- clean Si(001)-2×1, gain peak (mostly the antisymmetric Si-H stretch of SiH2 bonded to two Ge) in the infrared difference spectrum (after less before, reacting groups only, field normal to the surface, 20 cm-1 line width) of the step SiH2(g) → SiH2* (at neighbouring atoms of two dimers in one row (bare Ge and bare Ge)), 2.4 nm² cell: r2SCAN+rVV10 (remark: the product may have lower forms) harmonic wavenumber 2180 cm-1
- (101) surface of α-cristobalite SiO<sub>2</sub> with 4.9 Q³ silanols/nm², band of the Si-O stretch of OH bonded to Si (mixed with the motion of the slab's own bonds; one mode per cell) at the reacting site after the step O-H* + Hf(OMe)4 → O-Hf(OMe)3* + MeOH, in-plane cell area of 1.6 nm²: r2SCAN+rVV10 (remark: such values missed their lab check in r2SCAN+rVV10; the product may have lower forms) harmonic wavenumber 958 cm-1, harmonic wavenumber with D in place of H 958 cm-1